Simulation summary

compound  space group  case  theory  cell volume per atom [Å3/atom]
Mg₂LaZn₂  No. 139  (110) in-plane biaxial strain of -1%  DFT (LDA)  21.3
InGaP₂  No. 156  at 0.5 GPa  DFT-PBEsol  22.5
ZnAlBO4  I-4  -1.6% biaxial strain in the (001) plane  r²SCAN+D4  9.9
LiZrSe₂  No. 164  -  DFT-r2SCAN  20.2
NaCdBi  No. 216  -  DFT-PBEsol  29.3
MgCdO2  R-3m  -  PET-OMAD-S (machine-learned potential)  11.2
Al2PSb  R3m  at 2 GPa  DFT (LDA)  23.6
MgC₂  No. 136  -  DFT (LDA)  12.2